A surface In atom (bonded to 3 O, and to C of the adsorbate; 0.5 Å below the adsorbate-free surface's top heavy atom) beside reacted ZnEt2 (split into C2H5Zn (on O) and C2H5 (on In)) on clean amorphous InGaZnO₄ surface (coverage 0.86 per nm²) was studied in PBEsol ΔSCF on r2SCAN+rVV10 geometries (remark: its lab check passed, but had no case like this; one small patch, and a learned potential made the glass; other products may be lower), where its XPS chemical shift of In 3d5/2 from the substrate component equals -0.09 eV.
gaseous SbH2Ph (name: dihydrido(phenyl)antimony) was studied in r2SCAN-D4//ωB97X-D3(BJ) (remark: not checked against measurements; the ion is at best metastable), where its adiabatic EA equals -0.16 eV and its VDE (anion) equals 0.86 eV.
F interstitial defect in amorphous In₂O₃ (at a site where it rests at charge -1 as a fluoride ion, with F bonded to In at 2.13 Å, In at 2.24 Å, In at 2.63 Å, Fermi level at the conduction band minimum, against ½F2) was studied in HISS (remark: a learned potential made the glass; not checked against measurements; one site in one model), where its E_f (q = -1) equals -3.95 eV.
the gas-phase dissociation NbF2⁻ → NbF + F⁻ was studied in ωB97M-V//ωB97X-D3(BJ) (remark: not checked against measurements), where its dissociation energy at 0 K equals 4.36 eV.